crystal, space group, case, theory, remark, result
TaSb3O7, "C222_1, no. 20", -, "HSE06 with spin-orbit coupling where it matters, over all directions", -, electron band mass 0.70 mₑ
AlVO3, R-3, -, r2SCAN+rVV10, the magnetic order is undecided, magnetic moment 0.00 μB/atom
TiCu3, "Pmmn, no. 59", (010) slab, r2SCAN, -, vacuum work function 4.55 eV
Ag2CdSnSe2S2, "C2, no. 5", magnesium interstitial, "r2SCAN+rVV10, against HSE06's band edges", -, donor transition level below the conduction band minimum 0.06 eV; deepest defect level measured from the nearest band edge 0.06 eV
NaLuTi2O6, "Pmc2_1, no. 26", (100) slab, r2SCAN, -, γ_surf 1.05 J/m²
SrBi4Te7, "P-3m1, no. 164", -, optB86b-vdW, -, volume per atom 35.1 Å^3/atom
CaHgF4, P4/mmm, -, r2SCAN+rVV10, -, formation energy from the elements -2.98 eV/atom
Sr2CuO2Br, "R-3m, no. 166", (0001) slab, r2SCAN+rVV10, -, γ_surf 0.65 J/m²
monoclinic double perovskite Sr2DyTaO6, -, -, r2SCAN, 4f moments left out, magnetic moment 0.00 μB/atom
Ba2MnZn2As2O2, "I4/mmm, no. 139", -, r2SCAN, -, G-modulus 43 GPa; modulus of elasticity 107 GPa
RbYTe2, "R-3m, no. 166", -, HSE06, -, calculated VBM–CBM gap 2.01 eV
Ag8In3, "P2_1/m, no. 11", (001) slab, r2SCAN, -, vacuum work function 4.13 eV
Ag3AsS4, I-42m, (001) surface, r2SCAN, -, γ_surf 0.26 J/m²
ZrNiGa, "P-62m, no. 189", -, r2SCAN+rVV10, -, E_surf for the lowest-energy termination of the most easily formed face 2.12 J/m²
Th3Si2S, "Immm, no. 71", -, r2SCAN, -, magnetic moment 0.00 μB/atom
La6Ir2Cu, "P-31m, no. 162", -, r2SCAN, -, formation energy from the elements -0.43 eV/atom